{"compound": "Ca2AgGaTe4", "space_group": "I-42m, no. 121", "method": "r²SCAN+rVV10", "net magnetization [μB/atom]": 0.00}
{"compound": "ZnGa5TiN7", "space_group": "P1, no. 1", "method": "DFT (r2SCAN)", "net magnetization [μB/atom]": 0.00}
{"compound": "Ir6BeZnGa4", "space_group": "P4mm, no. 99", "method": "DFT (PBEsol)", "net magnetization [μB/atom]": 0.00}
{"compound": "Y2CICl", "space_group": "P3m1, no. 156", "method": "rev-vdW-DF2", "net magnetization [μB/atom]": 0.00}
{"compound": "V9W5Se24", "space_group": "Pmm2, no. 25", "method": "DFT (r2SCAN)", "remark": "the magnetic order is undecided", "net magnetization [μB/atom]": 0.12}
{"compound": "BaScON", "space_group": "Pmmn, no. 59", "method": "r²SCAN+rVV10", "net magnetization [μB/atom]": 0.00}
{"compound": "K3Mo2O8", "space_group": "C2/m", "method": "r²SCAN+U", "remark": "the magnetic order is undecided", "net magnetization [μB/atom]": 0.08}
{"compound": "Lu2HgSe2S2", "space_group": "C2/m", "method": "r²SCAN+rVV10", "net magnetization [μB/atom]": 0.00}
{"compound": "K24Mg3HgI32", "space_group": "Pm-3m", "method": "r²SCAN+rVV10", "net magnetization [μB/atom]": 0.00}
{"compound": "KLiCdTe2", "space_group": "Cmc2_1, no. 36", "method": "r²SCAN+rVV10", "net magnetization [μB/atom]": 0.00}
{"compound": "SrMg2Ga2N4", "space_group": "P4/m, no. 83", "method": "DFT (r2SCAN)", "net magnetization [μB/atom]": 0.00}
{"compound": "VSbO5", "space_group": "Pnna", "method": "DFT (r2SCAN)", "net magnetization [μB/atom]": 0.00}
{"compound": "MnCo2Ir5", "space_group": "Amm2, no. 38", "method": "DFT (r2SCAN)", "net magnetization [μB/atom]": 0.00}
{"compound": "K2Pb2Te3", "space_group": "C2/c, no. 15", "method": "r²SCAN+rVV10", "net magnetization [μB/atom]": 0.00}
{"compound": "Ti47VGe47B", "space_group": "Pm, no. 6", "method": "DFT (r2SCAN)", "remark": "the magnetic order is undecided", "net magnetization [μB/atom]": 0.00}
{"compound": "K2TiS3", "space_group": "Cmcm", "method": "r²SCAN+rVV10", "net magnetization [μB/atom]": 0.00}
{"compound": "CsBaBiTeO6", "space_group": "F-43m, no. 216", "method": "DFT (r2SCAN)", "net magnetization [μB/atom]": 0.00}
{"compound": "Sr2ZnGe2OSe6", "space_group": "P-42_1m, no. 113", "method": "r²SCAN+rVV10", "net magnetization [μB/atom]": 0.00}
{"compound": "RbSc4B6O2", "space_group": "R-3m, no. 166", "method": "r²SCAN+rVV10", "net magnetization [μB/atom]": 0.00}
{"compound": "PbBO3", "space_group": "R-3, no. 148", "method": "DFT (r2SCAN)", "net magnetization [μB/atom]": 0.00}
{"compound": "BaPd", "space_group": "P6_3/mmc, no. 194", "method": "DFT (PBEsol)", "net magnetization [μB/atom]": 0.00}
{"compound": "LiCu3BeSi2SeS6", "space_group": "Cc, no. 9", "method": "hybrid DFT (HSE06)", "net magnetization [μB/atom]": 0.00}
{"compound": "Ba3Lu2O6", "space_group": "I4/mmm, no. 139", "method": "DFT (r2SCAN)", "net magnetization [μB/atom]": 0.00}
{"compound": "MgHg4SeS4", "space_group": "I-4", "method": "DFT (r2SCAN)", "net magnetization [μB/atom]": 0.00}